DFT results

Within HSE06 hybrid DFT, TiV2Se4S2 (P3m1) is found to have a calculated E_gap of 0.22 eV. Cs2Pt3USe6 (Fmmm) was studied in HSE06 hybrid DFT, where its calculated E_gap equals 1.76 eV. Within HSE06 hybrid DFT, Rb2DyYS4 (P2/m) (remark: 4f levels left out) is found to have a calculated E_gap of 3.22 eV. Within r2SCAN meta-GGA, BaAg2GaSn (P4/nmm) is found to have a calculated E_gap of 0.00 eV.